Simulation summary

r²SCAN predicts that ScBeB2 in Cmcm (spin-orbit: if heavy) has an Allen–Dynes logarithmic average frequency of 54.2 meV and a r2SCAN λ⟨ω²⟩ with spin-orbit correction where applied of 1105 meV². r²SCAN predicts that a (0001)-oriented hexagonal Mg3As2I12 surface in P622, hexagonal has a surface energy of 0.01 J/m^2. r²SCAN gives WB6O12 in R-3 (temperature: 300) a largest eigenvalue of κ_lat (r2SCAN, phonon BTE, T = 300 K) of 3.09 W m-1 K-1, an isotopically pure average lattice thermal conductivity at 300 K (r2SCAN, BTE) of 2.48 W m-1 K-1, a four-phonon contribution to the total scattering rate of heat-carrying phonons at 300 K (BTE, r2SCAN) of 22.6 %, a phonon mean-free-path at a normalised accumulated thermal conductivity of 0.5 at 300 K (Peierls–Boltzmann equation, r²SCAN) of 16.6 nm, a lattice thermal conductivity κ_a at 300 K from r2SCAN BTE calculations of 2.12 W m-1 K-1 and a b-axis lattice thermal conductivity at 300 K from the Boltzmann transport equation with r2SCAN of 2.12 W m-1 K-1. r²SCAN gives trigonal V2Mn5Co2Al3 in P-3m1, trigonal a maximum magnetic moment on an individual atom of 3.43 μ_B, a spontaneous magnetization of 0.17 T and a modulus of the electron spin polarization P(E_F) of 41 %.